When CsCuUS$_3$ (Cmcm, orthorhombic) is calculated with r²SCAN+rVV10, the net magnetic moment is 0.33 μB/atom. When CsMnAs (P4/nmm) is calculated with r²SCAN+rVV10, the volume is 28.2 Å³/atom. When SrPdSn2 (Cmcm) is calculated with DFT-r2SCAN, the interband ε2 (3 eV) is 9.5 and the interband ε2 (5 eV) is 5.9. We ran r²SCAN+U on MnSO$_3$ (P2$_1$/c, monoclinic) and found that its hole mass (at 18° from a) is 17 m_e, its hole mass (along b) is 22 m_e and its hole mass (at 18° from the normal to the ab plane) is 27 m_e. We ran DFT-r2SCAN on Y$_2$Ir$_3$PdGa$_4$ (P-4m2, tetragonal) and found that its volume is 17.9 Å³/atom. When YNb$_2$Si$_2$ (I4/mmm, tetragonal) is calculated with DFT-r2SCAN (remark: metallic, and in good metals electrons carry most of the heat), the bulk over shear modulus is 2.71, the longitudinal sound speed is 5.94 km/s, the transverse sound speed is 2.95 km/s, the mean sound speed is 3.31 km/s, the Debye temperature is 371 K and the minimum lattice thermal conductivity is 0.93 W/(m K). When CsGaMo2O8 (P-3m1) is calculated with DFT-r2SCAN, the mean electron effective mass is 4.30 m_e. When Cs$_2$Rb$_3$KBr$_6$ (C2/m, monoclinic) is calculated with r²SCAN+rVV10, the field gradient Vzz (Cs) is 1.38 ×10²¹ V/m², the field gradient's asymmetry (Cs) is 0.81, the quadrupole coupling size (Cs) is 0.114 MHz, the highest NQR line (Cs) is 0.023 MHz, the field gradient Vzz (K) is 0.35 ×10²¹ V/m² and the field gradient's asymmetry (K) is 0.46. We ran r²SCAN+rVV10 shifted to the HSE06 gap on Rb$_3$Ag$_2$NpBr$_9$ (P-3m1, trigonal) and found that its refractive index at 589 nm (across c) is 1.77 and its refractive index at 589 nm (along c) is 1.82. We ran DFT-r2SCAN on ordered CaMg$_{0.5}$Zn$_{1.5}$ (P6$_3$/mmc, hexagonal) and found that its quadrupole coupling size (Mg) is 0.692 MHz, its highest NQR line (Mg) is 0.208 MHz, its field gradient Vzz (Zn) is 1.18 ×10²¹ V/m², its field gradient's asymmetry (Zn) is 0.25, its quadrupole coupling size (Zn) is 3.47 MHz and its highest NQR line (Zn) is 1.03 MHz. When Y(TeO3)F (P21/m) is calculated with r²SCAN shifted to the HSE06 gap, the refractive index at long wavelengths is 1.76, the electronic permittivity is 3.11, the refractive index at 589 nm is 1.80, the birefringence at long wavelengths is 0.171, the birefringence at 589 nm is 0.187 and the Abbe number is 34. We ran r²SCAN+U on SrFe$_2$(PO$_4$)$_2$·2H$_2$O (C2/m, monoclinic) and found that its net magnetic moment is 0.00 μB/atom. When NdIrGe (Pnma, orthorhombic) is calculated with DFT-r2SCAN, the absorption of a small sphere in water (400 to 700 nm) is 17 μm²/μm³ and the absorption of a small sphere in water (700 to 1350 nm) is 6.5 μm²/μm³. We ran r²SCAN+U on CaCoSi$_2$O$_6$ (C2/c, monoclinic) and found that its shear modulus is 64.0 GPa, its Young's modulus is 163 GPa, its Poisson ratio is 0.27, its density is 3.75 g/cm³, its hydrostatic bulk modulus is 114 GPa and its universal anisotropy index is 0.47. When YPSe2S2 (P-1) is calculated with r²SCAN+rVV10, the electrons per atom (filled shells, Y 4d) is 1.7, the electrons per atom (filled shells, P 3p) is 2.9, the electrons per atom (filled shells, Se 4p) is 4.4, the band centre from the valence band top (filled shells, Se 4p) is -2.01 eV, the electrons per atom (filled shells, S 3p) is 4.6 and the band centre from the valence band top (filled shells, S 3p) is -2.84 eV. We ran r²SCAN+rVV10 on C$_{24}$H$_{40}$N$_2$O$_{12}$ (P-1, triclinic) and found that its nearest neighbours (H–O) is 0.97 Å, its nearest neighbours (H–N) is 1.04 Å, its nearest neighbours (C–H) is 1.08 Å, its nearest neighbours (C–O) is 1.26 Å and its nearest neighbours (C–C) is 1.33 Å. We ran r²SCAN+U+rVV10 on TlCoCl$_4$ (P-1, triclinic) and found that its mean electron effective mass is 13.00 m_e. We ran DFT-r2SCAN on BaYZn$_3$GaO$_7$ (P6$_3$mc, hexagonal) and found that its electron mass (in the ab plane) is 0.34 m_e and its electron mass (along c) is 0.35 m_e. When Cs2Mg5Sn3 (I4/mmm) is calculated with DFT-r2SCAN, the unscreened plasma energy of free electrons is 1.56 eV, the least unscreened plasma energy over polarisations is 0.58 eV, the lowest plasmon is 9.26 eV, the sunlight absorbed by an opaque piece is 51 %, the daylight through a 10 nm film is 16 % and the width of hyperbolic range is 0.15 eV. When NiPO4 (Pna21) is calculated with r²SCAN+U, the formation energy is -1.73 eV/atom. When TlIn$_5$S$_7$ (P2$_1$/m, monoclinic) is calculated with DFT-r2SCAN, the nearest neighbours (In–S) is 2.52 Å and the nearest neighbours (Tl–S) is 3.11 Å. We ran DFT-r2SCAN on PtZn$_5$ (Cmmm, orthorhombic) and found that its states at the Fermi level is 0.24 per eV per atom. When Rb$_4$CaMn$_3$F$_{12}$ (Im-3m, cubic) is calculated with r²SCAN+U, the distance to the next valence band of its spin is 0.00 eV. When Zr$_6$CBi (R-3, rhombohedral) is calculated with DFT-r2SCAN, the elastic constant (C11) is 186 GPa, the elastic constant (C12) is 65.4 GPa, the elastic constant (C13) is 72.3 GPa, the elastic constant (C33) is 187 GPa, the elastic constant (C44) is 54.3 GPa and the elastic constant (C14) is 7.3 GPa.